DFT results

Crystal & Symmetry & System & Method & Result \\
\hline
Cd$_2$AuPd$_5$ & I4/mmm & - & r2SCAN & density of states within about 0.2 eV of the Fermi energy 0.597 states/eV per atom \\
Zn$_2$Mg$_4$Ba$_3$Sb$_6$ & P31m & under uniaxial strain of -2.4% in the [11-20] direction, other dimensions fixed & HSE06 & mean nearest-neighbour distance 2.926 Å; shortest Sb–neighbor distance in the first coordination shell 2.764 Å; maximum distance from Sb to its first-shell neighbors 2.897 Å \\